Calculated properties

Fe₂Pt₆Au [C2/m, monoclinic], 197Au Mössbauer spectrum by r²SCAN → quadrupole splitting ΔEQ of Au -1.29 mm/s, Au-site Vzz -12.1 ×10²¹ V/m², asymmetry parameter of the electric field gradient at Au 0.15
ScIrPtIn [I-4m2], 193Ir Mössbauer spectrum by r²SCAN → quadrupole splitting ΔEQ of Ir 1.18 mm/s, Ir-site Vzz 7.65 ×10²¹ V/m², asymmetry parameter of the electric field gradient at Ir 0.00
La₂IrPdSi₄ [Amm2, orthorhombic], 193Ir Mössbauer spectrum by r²SCAN → quadrupole splitting ΔEQ of Ir 0.56 mm/s, Ir-site Vzz 3.40 ×10²¹ V/m², asymmetry parameter of the electric field gradient at Ir 0.65
Y₆IrTe₂ [P6̄2m, hexagonal], 193Ir Mössbauer spectrum by r2SCAN+rVV10 → quadrupole splitting ΔEQ of Ir 3.88 mm/s, Ir-site Vzz 25.1 ×10²¹ V/m², asymmetry parameter of the electric field gradient at Ir 0.00
Y₄CoIr [C2/c, monoclinic], 193Ir Mössbauer spectrum by r²SCAN → quadrupole splitting ΔEQ of Ir 2.25 mm/s, Ir-site Vzz 14.3 ×10²¹ V/m², asymmetry parameter of the electric field gradient at Ir 0.33
Ca₂CoIr₂ [Immm, orthorhombic], 193Ir Mössbauer spectrum by r²SCAN → quadrupole splitting ΔEQ of Ir 2.71 mm/s, Ir-site Vzz 17.4 ×10²¹ V/m², asymmetry parameter of the electric field gradient at Ir 0.25
Sr₃IrAu [C2/m, monoclinic], 197Au Mössbauer spectrum by r²SCAN → quadrupole splitting ΔEQ of Au 1.66 mm/s, Au-site Vzz 14.1 ×10²¹ V/m², asymmetry parameter of the electric field gradient at Au 0.81
Ag₃IrCl₂F₆ [C2/m, monoclinic], 193Ir Mössbauer spectrum by r²SCAN → quadrupole splitting ΔEQ of Ir 4.38 mm/s, Ir-site Vzz 26.3 ×10²¹ V/m², asymmetry parameter of the electric field gradient at Ir 0.71
YAuIn₂ [Cmcm, orthorhombic], 197Au Mössbauer spectrum by r²SCAN → quadrupole splitting ΔEQ of Au 1.02 mm/s, Au-site Vzz 9.03 ×10²¹ V/m², asymmetry parameter of the electric field gradient at Au 0.61
Ag₃AuIn₃O₈ [P1̄, triclinic], 197Au Mössbauer spectrum by r²SCAN → quadrupole splitting ΔEQ of Au 0.67 mm/s, Au-site Vzz 5.99 ×10²¹ V/m², asymmetry parameter of the electric field gradient at Au 0.58
TiFeCo₂Ir₂Ga₂ [P4̄m2, tetragonal], 193Ir Mössbauer spectrum by r²SCAN → quadrupole splitting ΔEQ of Ir -0.72 mm/s, Ir-site Vzz -4.15 ×10²¹ V/m², asymmetry parameter of the electric field gradient at Ir 0.90
LaAu2Zn5 [Immm], 197Au Mössbauer spectrum by r²SCAN → quadrupole splitting ΔEQ of Au -1.38 mm/s, Au-site Vzz -12.9 ×10²¹ V/m², asymmetry parameter of the electric field gradient at Au 0.25
Ti₄Nb₄Ir [I4/mmm, tetragonal], 193Ir Mössbauer spectrum by r²SCAN → quadrupole splitting ΔEQ of Ir 3.88 mm/s, Ir-site Vzz 25.2 ×10²¹ V/m², asymmetry parameter of the electric field gradient at Ir 0.00
LaAuCd2 [Cmcm], 197Au Mössbauer spectrum by r²SCAN → quadrupole splitting ΔEQ of Au 2.85 mm/s, Au-site Vzz 26.8 ×10²¹ V/m², asymmetry parameter of the electric field gradient at Au 0.06
Ta₅VIr₂ [P4̄m2, tetragonal], 193Ir Mössbauer spectrum by r²SCAN → quadrupole splitting ΔEQ of Ir 0.79 mm/s, Ir-site Vzz 5.09 ×10²¹ V/m², asymmetry parameter of the electric field gradient at Ir 0.11
MnRh₆Ir [P4/mmm, tetragonal], 193Ir Mössbauer spectrum by r²SCAN → quadrupole splitting ΔEQ of Ir 0.83 mm/s, Ir-site Vzz 5.34 ×10²¹ V/m², asymmetry parameter of the electric field gradient at Ir 0.28
La₂PtAu [P2₁/m, monoclinic], 197Au Mössbauer spectrum by r²SCAN → quadrupole splitting ΔEQ of Au 2.30 mm/s, Au-site Vzz 21.0 ×10²¹ V/m², asymmetry parameter of the electric field gradient at Au 0.44
Sr₂Ir₂Sn [C2/c, monoclinic], 193Ir Mössbauer spectrum by r²SCAN → quadrupole splitting ΔEQ of Ir -1.76 mm/s, Ir-site Vzz -10.2 ×10²¹ V/m², asymmetry parameter of the electric field gradient at Ir 0.87
Sr₂AuPaS₅ [Cmc2₁, orthorhombic], 197Au Mössbauer spectrum by r2SCAN+rVV10 → quadrupole splitting ΔEQ of Au 4.01 mm/s, Au-site Vzz 35.8 ×10²¹ V/m², asymmetry parameter of the electric field gradient at Au 0.59
CeIrSi₂ [Cmcm, orthorhombic], 193Ir Mössbauer spectrum by r²SCAN → quadrupole splitting ΔEQ of Ir -0.65 mm/s, Ir-site Vzz -3.80 ×10²¹ V/m², asymmetry parameter of the electric field gradient at Ir 0.85
BaAu2Al2 [I4/mmm], 197Au Mössbauer spectrum by r²SCAN → quadrupole splitting ΔEQ of Au 0.44 mm/s, Au-site Vzz 4.13 ×10²¹ V/m², asymmetry parameter of the electric field gradient at Au 0.00
PdAuTeO6 [C2/c], 197Au Mössbauer spectrum by r²SCAN → quadrupole splitting ΔEQ of Au -1.44 mm/s, Au-site Vzz -12.9 ×10²¹ V/m², asymmetry parameter of the electric field gradient at Au 0.55
Sr₄IrGa₃ [Pmm2, orthorhombic], 193Ir Mössbauer spectrum by r²SCAN → quadrupole splitting ΔEQ of Ir 2.92 mm/s, Ir-site Vzz 16.9 ×10²¹ V/m², asymmetry parameter of the electric field gradient at Ir 0.87
CaY₃Ir [P2₁/m, monoclinic], 193Ir Mössbauer spectrum by r²SCAN → quadrupole splitting ΔEQ of Ir -3.82 mm/s, Ir-site Vzz -24.1 ×10²¹ V/m², asymmetry parameter of the electric field gradient at Ir 0.42